First-principles data

Calculations on a (11-20)-oriented surface of IrRhNi<sub>2</sub>Al<sub>4</sub> intermetallic (space group R-3m, No. 166) (8.3 Å thick) with r2SCAN yield a surface energy of 1.65 J/m^2.
Calculations on As3 Ga3 In1 P1(010) (space group P1, No. 1) (6.0 Å thick) with HSE06 yield a surface energy of 0.67 J/m^2.
Calculations on a (100)-oriented surface of hafnium zirconium nitride HfZr<sub>5</sub>N<sub>5</sub> (space group C2/m, No. 12) (4.8 Å thick) with HSE06 (remark: doubtful: it includes the strain energy of another functional's geometry) yield a surface energy of 3.06 J/m^2.
Calculations on a (110)-oriented surface of zirconium ruthenium palladium silicide Zr<sub>2</sub>Ru<sub>3</sub>PdSi<sub>3</sub> (space group Amm2, No. 38) (3.5 Å thick) with WC (remark: doubtful: it includes the strain energy of another functional's geometry) yield a surface energy of 2.45 J/m^2.
With N12, we obtain for a (110)-oriented surface of YPdNiIn intermetallic (space group F-43m, No. 216) (4.6 Å thick) (remark: doubtful: it includes the strain energy of another functional's geometry) a surface energy of 1.10 J/m^2.
With PET-OMAD-S (machine-learned potential), we obtain for a (110)-oriented surface of Pt<sub>5</sub>Au intermetallic (space group P4/mmm, No. 123) (3.9 Å thick) a surface energy of 1.97 J/m^2.
With PET-OMat-S (machine-learned potential), we obtain for a (001)-oriented surface of cesium ruthenium oxide Cs<sub>4</sub>RuO<sub>4</sub> (space group I4/m, No. 87) (5.9 Å thick) (remark: not the ground state) a surface energy of 0.10 J/m^2.
With vdW-DF2, we obtain for the (100) surface of Si2CSn (space group Fmm2) (16.5 Å film) (remark: doubtful: it includes the strain energy of another functional's geometry) a surface energy of 0.77 J/m^2.
With r2SCAN+D3(BJ), we obtain for a (110)-oriented surface of magnesium rhodium silicide MgRh<sub>2</sub>Si (space group Fm-3m, No. 225) (8.4 Å thick) a surface energy of 1.96 J/m^2.
With PBEsol, we obtain for a (11-20)-oriented surface of hafnium tantalum niobium nitride HfTa<sub>2</sub>NbN<sub>4</sub> (space group P3m1, No. 156) (6.0 Å thick) a surface energy of 2.77 J/m^2.
Calculations on B1 P1 Ta2(11-20) (space group P6<sub>3</sub>/mmc, No. 194) (5.0 Å thick) with PBEsol yield a surface energy of 3.34 J/m^2.
Calculations on a (100)-oriented surface of PdNi<sub>4</sub> intermetallic (space group I4/mmm, No. 139) (8.9 Å thick) with MEAM (force field) yield a surface energy of 1.94 J/m^2.
Calculations on a (110)-oriented surface of TaW<sub>4</sub>Ir<sub>5</sub> intermetallic (space group P4/mmm, No. 123) (7.8 Å thick) with r2SCAN yield a surface energy of 3.61 J/m^2.
Calculations on Bi1 Ge2 Hf1 O8(100) (space group I-4m2, No. 119) (6.8 Å thick) with r2SCAN+D3(BJ) yield a surface energy of 0.96 J/m^2.
With MS-PBEl, we obtain for a (010)-oriented surface of lithium tin bromide LiSnBr<sub>3</sub> (space group P2<sub>1</sub>/m, No. 11) (6.5 Å thick) (remark: doubtful: it includes the strain energy of another functional's geometry) a surface energy of 0.12 J/m^2.
Calculations on a (100)-oriented surface of vanadium tungsten silicide V<sub>2</sub>WSi<sub>2</sub> (space group P4/mbm, No. 127) (19.3 Å thick) with LDA (remark: doubtful: it includes the strain energy of another functional's geometry) yield a surface energy of 2.83 J/m^2.